| formula | space group | method | lowest ω_opt(Γ) (< 0 if imaginary) [cm⁻¹] |
|---|---|---|---|
| Mg₂Hg₂SSe₃ | #160 | PET-OMat-S (machine-learned potential) | 20.91 |
| HgMgSeTe | #156 | SevenNet-0 (machine-learned potential) | 20.98 |
| CaLaPt₂Si₄ | #38 | PBEsol | 90.75 |
| Hg₂GeSe₄ | #121 | PET-OMAD-S (machine-learned potential) | 34.80 |
| Nb₆WFe | #38 | PBEsol | 137.7 |
| MgAg2SnS4 | I222 | PET-OMAD-S (machine-learned potential) | 18.41 |
| Hf₂ZrVN₄ | #47 | HSE06 | 112.2 |
| RhNi₃Al₄ | #123 | PBEsol | 129.6 |